DFT (LDA) gives cubic ThPt₃ (space group Pm-3m) a volume of 17.9 Å³/atom.
DFT (r2SCAN) gives cubic AgCu₂Sb (space group F-43m) (at 6 GPa) (remark: without LO-TO splitting) a highest zone-center phonon frequency of 140 cm-1.